DFT results

rhombohedral HfZrC2 (R-3m), neutral Zr interstitial (Zr_i), simulation box of 28 atoms by LDA → N(E) within ~0.4 eV of E_F 0.247 states/eV per atom